Calculated properties

MoBaF$_{7}$ [#11] | r²SCAN+U | mean atomic spin moment of molybdenum including its induced spin density 1 Bohr magnetons
Sn$_{3}$Cu$_{5}$Ca$_{4}$ [#8] | r2SCAN | average atomic basin volume of calcium from Bader analysis 14.3 Å3 | average atomic basin volume of copper from Bader analysis 21.3 Å3 | average atomic basin volume of tin from Bader analysis 30.8 Å3